Simulation summary

## BeMgSi2P4 (I-4, tetragonal)
DFT-HSE06 results
net magnetic moment μ: 0.00 μB per atom

## PbPdSr (Pnma, orthorhombic)
DFT-r2SCAN results
formation energy per atom: -0.68 eV per atom

## Ru7Ta (P-6m2, hexagonal)
DFT-r2SCAN results
shear modulus μ: 165 GPa
Young's modulus: 422 GPa

## rhombohedral AlBiO3 (R3c, rhombohedral)
DFT-r2SCAN results
cell volume per atom: 11.1 Å³ per atom